- elemental sodium (space group Im$\bar{3}$m), applied [110]–[001] shear of +3.38%: PBEsol λ$_{e}$-ph 0.184, 300 K electron mean free path 38.51 nm [experiment: unstrained Na (Im-3m): electron–phonon coupling constant = 0.16 (recommended thermodynamic lambda)]
- CrB-type nickel monoboride, at 6 GPa: PBEsol λ$_{e}$-ph 0.219, 300 K electron mean free path 12.36 nm
- Pt (space group Fm-3m), -0.8% uniaxial strain along [110]: r2SCAN λ$_{e}$-ph 0.698, 300 K electron mean free path 5.083 nm [experiment: unstrained Pt (Fm-3m): electron–phonon coupling constant = 0.6 (empirical, from tunnelling, Tc and specific heat)]
- β-brass (ZnCu): r2SCAN λ$_{e}$-ph 0.300, 300 K electron mean free path 18.50 nm